First-principles data

At the DFT-r2SCAN level, Cu$_2$MgSi [Cmcm] shows a volume of 14.4 Å³/atom.

According to DFT-r2SCAN, NbPaO$_5$ [P222$_1$] has a volume of 14.4 Å³/atom.

According to r²SCAN+rVV10, PuLi$_2$Cs$_2$Te$_4$ [C2/m] has a volume of 35.3 Å³/atom.

According to r²SCAN+rVV10, In2S5 [C2/c] has a volume of 23.9 Å³/atom.